- monoclinic CsNaIn2O2 (space group #8): r²SCAN+D3(BJ) electron band mass 0.47 m0
- tetragonal CdSb2 (space group #96): r2SCAN electron band mass 0.12 m0
- orthorhombic In5GaAs4Sb2 (space group #21): HISS electron band mass 0.04 m0
- Cd3Zn2S4Te (space group R3m): PBEsol (remark: doubtful: the gap is so narrow that the bands may be inverted) electron band mass 0.10 m0
- orthorhombic Au3PS4 (space group #31): PBEsol (remark: doubtful: it relaxed to a cell whose proportions differ from the given one's by over 8%) electron band mass 1.38 m0
- monoclinic MgZnSi2As4 (space group #7): PBEsol (remark: doubtful) electron band mass 0.13 m0
- monoclinic Ca3SnPb2Se6 (space group #12): rev-vdW-DF2 electron band mass 0.11 m0
- orthorhombic BaAgAsO4 (space group #63): r2SCAN electron band mass 0.38 m0
- BaSrW2O8 (space group I-4): r2SCAN (remark: doubtful) electron band mass 1.99 m0
- orthorhombic MgYNO (space group #26): r²SCAN+D3(BJ)-ATM electron band mass 0.33 m0
- orthorhombic MgSnAsP (space group #24): AK13 electron band mass 0.28 m0
- Na2YSbSe4 (space group P2/m): MS2 (remark: doubtful) electron band mass 0.25 m0
- triclinic Na2HgSnSeS3 (space group #1): r2SCAN electron band mass 0.29 m0
- monoclinic AlGaS2 (space group #8): r²SCAN+D3(BJ) electron band mass 0.72 m0
- tetragonal Al2CS (space group #115): LDA electron band mass 0.26 m0
- tetragonal CsIn4I5 (space group #87): LDA electron band mass 0.40 m0
- tetragonal NaAlSnSe4 (space group #82): AM05 electron band mass 0.33 m0
- monoclinic Gd3GaO6 (space group #8): PBEsol electron band mass 0.47 m0
- BaCa3Se4 (space group Cmmm): r²SCAN+rVV10 (remark: doubtful) electron band mass 0.41 m0
- trigonal ZrP2O6F2 (space group #164): rVV10 (remark: doubtful) electron band mass 1.08 m0
- monoclinic RbK2NaCl4 (space group #10): PBEsol electron band mass 0.43 m0
- rhombohedral Ga2In3N5 (space group #160): r2SCAN electron band mass 0.05 m0
- orthorhombic Ca3SnF2 (space group #63): WC (remark: doubtful) electron band mass 0.58 m0
- trigonal Mg2Hg2SSe3 (space group #156): HISS+SOC electron band mass 0.13 m0
- ZrRhAs (space group F-43m): HLE17 (remark: doubtful) electron band mass 2.61 m0
- rhombohedral Y2TeH4 (space group #166): HSEsol (remark: doubtful) electron band mass 0.97 m0
- orthorhombic ScAl2GaN4 (space group #25): PBEsol electron band mass 0.51 m0
- monoclinic CsAlTe2 (space group #15): r²SCAN+rVV10 electron band mass 0.71 m0
- BaHfP2O8 (space group P-3m1): PBEsol electron band mass 0.68 m0
- monoclinic TiHf2S2Se4 (space group #5): r²SCAN+rVV10 (remark: doubtful) electron band mass 0.59 m0
- rhombohedral Zr2SSeTe2 (space group #160): PBEsol (remark: doubtful: the gap is so narrow that the bands may be inverted) electron band mass 0.76 m0
- CsKSn2O3 (space group C2): AK13 electron band mass 1.00 m0